DFT results

Q: What does PBE+D3(BJ) give for Al2AsB4N5 (space group P-3m1, trigonal) (on the lattice of Al2B4N5P)?
A: The calculated band-gap energy is 0.0 eV.

Q: What does MACE-MPA-0+D3(BJ) (machine-learned potential) give for LaYTa2O8 (lanthanum yttrium tantalum oxide) (space group C2, monoclinic)?
A: The incompressibility is 148 GPa.